Simulation summary

1. rhombohedral Co₃Ca₃B₄O₁₂ in #146: r²SCAN largest atomic spin magnetic moment 2.650 Bohr magnetons
2. tetragonal VTiO₄ in #119, uniaxial ε_[001] = -3.6%, ε⊥ = 0: PBE largest atomic spin magnetic moment 0.934 Bohr magnetons, E(ε) − E(0) 8.088 meV/atom, uniaxial normal stress (compression negative) -6.051 GPa
3. tetragonal Cd₂Cu₅GdLi₄ in #127: PBE+U largest atomic spin magnetic moment 7.090 Bohr magnetons
4. α-Fe2O3 in R-3c: PBE (remark: doubtful: the run may have ended in a false, metastable or unconverged electronic or spin state) largest atomic spin magnetic moment 3.573 Bohr magnetons; vs measured: ordered moment = 5 μB (α, corundum, for Fe, approximate, neutron diffraction)